compound, case, functional, remark, "equilibrium O-H bond length, charge state +2 [angstrom]", harmonic ν(O-H) at charge state +2 [cm⁻¹], "O-H stretch wavenumber with anharmonic correction, charge +2 [cm⁻¹]", harmonic ν(O-D) at q = +2 [cm⁻¹], anharmonic O–D stretching-mode wavenumber (q = +2) [cm⁻¹]
a regular Sn-Al bond with added 2 H near the interface of amorphous Al2O3 on SnO(001), 0.7 Å into the SnO from interface 1, r2SCAN+rVV10, one site in one model; the passivant doesn't stay bonded at the defect; the defect moves or rebonds away from this site; this method missed its lab check, 0.978, 3438, 3152, 2503, 2352